HISS run on A15 Nb3Al, -0.5% uniaxial deformation along [001] finished: atomic volume = 17.3 A^3/atom
rev-vdW-DF2 run on TaSi2 (Cmcm, No. 63) finished: DOS near E_F (about ±0.2 eV) = 0.411 states/eV per atom
DFT-r2SCAN run on Ag5Al4 (P-1, No. 2) finished: lattice constant a = 5.014 Å, lattice parameter b = 5.016 Å, lattice constant c = 6.954 Å, density ρ = 7.280 g/cm³, average nearest-neighbor distance ⟨d_NN⟩ = 2.736 Å, shortest Ag nearest-neighbor distance = 2.726 Å
DFT-HSE06 run on NdPd2Sn2 (I4/mmm, No. 139) (remark: doubtful: the cell isn't fully relaxed) finished: calculated bandgap energy = 0.00 eV
DFT-r2SCAN run on AlB2 (P6/mmm, No. 191), -1% uniaxial deformation along [1-100] finished: lattice constant c = 3.266 Å, density ρ = 3.208 g/cm³, average nearest-neighbor distance ⟨d_NN⟩ = 1.931 Å, minimum first-shell distance around B = 1.714 Å, longest B–neighbour distance in the first coordination sphere = 1.726 Å, mean strain normal to the load axis = 0.069 %; vs experiment: unstrained AlB2 (C32, P6/mmm): a = 3.005, c = 3.257 Å; unstrained AlB2 (P6/mmm): density 3.17 g/cm³ (theoretical density)
SevenNet-0 (machine-learned potential) run on MnRhNiAl (Pmmm, No. 47) (remark: doubtful: it relaxed to a cell whose proportions differ from the given one's by over 8%) finished: atomic volume = 13.3 A^3/atom
r2SCAN+rVV10 run on CaH2Te2 (P-3m1) finished: calculated minimum direct energy gap = 2.652 eV
TPSSh run on Zn2GaBiO6 (R3, No. 146) finished: calculated minimum direct energy gap = 1.216 eV
r2SCAN+rVV10 run on C6H14N8NiO2 (P21/c), at 4 GPa (remark: doubtful) finished: electron effective mass m* = 1.60 mₑ
AM05 run on Y3PdNiCuGa3 (P-6, No. 174) finished: DOS near E_F (about ±0.2 eV) = 0.728 states/eV per atom
DFT-r2SCAN run on PbHg4S5 (I4/mmm, No. 139), 0.5 GPa finished: DOS near E_F (about ±0.2 eV) = 0.244 states/eV per atom
DFT (LDA) run on LiBaAgHfS4 (P-42c, No. 112) finished: calculated minimum direct energy gap = 1.584 eV